Calculated properties

According to HSE06 (relaxed in HSE06), an O vacancy in amorphous In2O3 (in cells of 150 atoms) (remark: a learned potential made the glass; not checked against measurements; the RPA puts such levels lower in energy; leaves out sites that trap nothing; some of its traps are shallow in r2SCAN, and may ionise in a larger cell) has a standard deviation over sites of the transition level (+2/0) of 0.29 eV and a standard deviation over sites of the transition level (+2/0, after any downhill hop at each charge) of 0.17 eV. According to HISS, interstitial hydrogen in amorphous indium silicon zinc oxide (In:Si:Zn = 3:1:2) (remark: a learned potential made the glass; not checked against measurements) has a standard deviation over sites of the transition level (+1/-1, counting only the hydride at -1) of 0.32 eV. At the HISS level, H at an interstitial site in low-density amorphous InGaZnO4, ρ = 5.24 g cm⁻³ (remark: a learned potential made the glass; not checked against measurements) shows a standard deviation over sites of the transition level (+1/-1, counting only the hydride at -1) of 0.19 eV. According to HSE06 (relaxed in HSE06), an O vacancy holding one H in amorphous In-La oxide (In:La = 5:1) (remark: a learned potential made the glass; not checked against measurements; the RPA puts such levels lower in energy; some of its traps are shallow in r2SCAN, and may ionise in a larger cell) has a standard deviation over sites of the transition level (+1/-1) of 0.35 eV and a standard deviation over sites of the transition level (+1/-1, after any downhill hop at each charge) of 0.24 eV. According to HISS, an O vacancy holding one H in amorphous SnO2 (remark: a learned potential made the glass; not checked against measurements; some of its traps are shallow in r2SCAN, and may ionise in a larger cell; at some sites another trap is over 1 eV lower) has a standard deviation over sites of the transition level (+1/-1) of 0.48 eV and a standard deviation over sites of the transition level (+1/-1, after any downhill hop at each charge) of 0.55 eV. According to HISS, an O vacancy holding two H in amorphous In-Ga-Zn oxide (In:Ga:Zn = 3:1:2) (remark: a learned potential made the glass; not checked against measurements) has a standard deviation over sites of the transition level (+2/0) of 0.20 eV. According to HISS, interstitial H in amorphous Sn-Zn oxide (Sn:Zn = 1:1) (remark: a learned potential made the glass; not checked against measurements; some of its traps are shallow in r2SCAN, and may ionise in a larger cell) has a standard deviation over sites of the transition level (+1/-1) of 0.32 eV and a standard deviation over sites of the transition level (+1/-1, after any downhill hop at each charge) of 0.30 eV. At the HSE06 (relaxed in HSE06) level, interstitial H in amorphous In-Sn-Zn oxide (In:Sn:Zn = 3:1:2) (remark: a learned potential made the glass; not checked against measurements; the RPA puts such levels lower in energy) shows a standard deviation over sites of the transition level (+1/-1, counting only the hydride at -1) of 0.18 eV. At the r2SCAN level, H_i defect in amorphous In-Si oxide, cation ratio In:Si = 14:1 (remark: a learned potential made the glass; not checked against measurements; the RPA puts such levels lower in energy; some of its traps are shallow in r2SCAN, and may ionise in a larger cell) shows a standard deviation over sites of the transition level (+1/-1) of 0.22 eV and a standard deviation over sites of the transition level (+1/-1, after any downhill hop at each charge) of 0.22 eV. At the r2SCAN level, nitrogen substituting for oxygen in amorphous gallium zinc oxide with Ga:Zn = 1:2 (remark: a learned potential made the glass; not checked against measurements, and a related check on crystals missed) shows a standard deviation over sites of the transition level (+1/-1) of 0.25 eV and a standard deviation over sites of the transition level above valence band (+1/-1) of 0.28 eV. According to HISS, fluorine incorporated in place of oxygen in an amorphous oxide of In, Ga and Zn in the atomic ratio 5:1:3 (remark: a learned potential made the glass; not checked against measurements; some sites trap no further electrons; some of its traps are shallow in r2SCAN, and may ionise in a larger cell) has a standard deviation over sites of the transition level (+1/-1) of 0.29 eV. According to DD-PBE0, oxygen vacancy in amorphous indium–magnesium oxide (In:Mg atomic ratio 5:1) (remark: a learned potential made the glass; not checked against measurements; leaves out sites that trap nothing; some of its traps are shallow in r2SCAN, and may ionise in a larger cell) has a standard deviation over sites of the transition level (+2/0) of 0.38 eV, a standard deviation over sites of the transition level (+2/0, after any downhill hop at each charge) of 0.32 eV and a standard deviation over sites of the transition level (+2/0, with both charges kept at one site) of 0.30 eV. At the HSE06 level, H_i defect in amorphous In-Al oxide, cation ratio In:Al = 2:1 (remark: a learned potential made the glass; not checked against measurements; the RPA puts such levels lower in energy; some of its traps are shallow in r2SCAN, and may ionise in a larger cell) shows a standard deviation over sites of the transition level (+1/-1) of 0.24 eV and a standard deviation over sites of the transition level (+1/-1, after any downhill hop at each charge) of 0.23 eV. At the HSE06 (relaxed in HSE06) level, interstitial hydrogen in amorphous indium aluminum zinc oxide (In:Al:Zn = 3:1:2) (remark: a learned potential made the glass; not checked against measurements; the RPA puts such levels lower in energy) shows a standard deviation over sites of the transition level (+1/-1, counting only the hydride at -1) of 0.20 eV.